{"formula": "Gd3ScO", "sg": "Pm-3m, no. 221", "xc": "DFT-HSE06", "remark": "not the ground state", "density of electronic states g(E) within roughly 0.2 eV on either side of the Fermi level [states/eV per atom]": 0.472, "spin polarization near EF [%]": 17.36, "largest atomic spin magnetic moment [μB]": 7.268}
{"formula": "CSi3", "sg": "P3m1", "xc": "TASK", "density of electronic states g(E) within roughly 0.4 eV on either side of the Fermi level [states/eV per atom]": 0.126}